Computed values

Calculations on Pb2Zn3S5 (No. 160) (at 3 GPa) with DFT-HSE06 yield a calculated lowest direct band-gap energy E_dir of 1.687 eV. With MS-B86bl, we obtain for ZrSnSi2O8 (No. 82) (+1.5% biaxial strain in the (001) plane) (remark: doubtful) an orientationally averaged effective hole mass (harmonic average) of 1.639 m0. Calculations on LiVTe2 (No. 194) with DFT-r2SCAN yield a calculated E_g of 0.31 eV. With DFT-PBEsol, we obtain for Co2Pd8Ga (No. 12) an E_f of -0.14 eV per atom. Calculations on YCu2O4 (No. 88) (+3% biaxial strain in the (001) plane) with DFT-PBEsol yield a magnetization M of 0.12 μB/atom. Calculations on Nb11Ru (No. 71) (-3% uniaxial strain along [010]) with DFT-r2SCAN yield a density of states N(E) averaged over approximately E_F ± 0.4 eV of 1.062 states/eV per atom, a strain energy of 10.13 meV/atom and an applied uniaxial stress (σ > 0 for tension) of -5.594 GPa. Calculations on CsMoSO6 (P312) with SOGGA (remark: doubtful) yield an E_f of -1.55 eV per atom. With DD-RSH-CAM, we obtain for Al4CO4 (aluminium tetraoxycarbide) (No. 36) (+6.75% shear strain between [010] and [100]) a calculated E_g of 6.40 eV.